{"formula": "lutetium iridium hydride (LuIrH₃)", "sg": "Pm3̄m", "xc": "DFT (PBE)", "E_f [eV/atom]": -0.39}
{"formula": "Li-Mg-In compound LiMgIn", "sg": "I4mm", "xc": "DFT (PBEsol)", "E_f [eV/atom]": -0.21}
{"formula": "CuBSeS", "sg": "I212121", "xc": "r2SCAN meta-GGA", "E_f [eV/atom]": -0.31}
{"formula": "Ba-Sr-Pt compound BaSr₃Pt₂", "sg": "P4̄m2", "xc": "r²SCAN+rVV10", "E_f [eV/atom]": -0.66}
{"formula": "barium chloroarsenate (Ba₅(AsO₄)₃Cl)", "sg": "P6₃/m", "xc": "r2SCAN meta-GGA", "E_f [eV/atom]": -2.57}
{"formula": "potassium nickel telluride (K₂NiTe₄)", "sg": "I4/m", "xc": "r²SCAN+rVV10", "E_f [eV/atom]": -0.59}
{"formula": "calcium diantimonide (CaSb₂)", "sg": "P2₁/m", "xc": "r²SCAN+rVV10", "E_f [eV/atom]": -0.73}
{"formula": "CsGaSbBr7", "sg": "Cm", "xc": "r2SCAN meta-GGA", "E_f [eV/atom]": -1.11}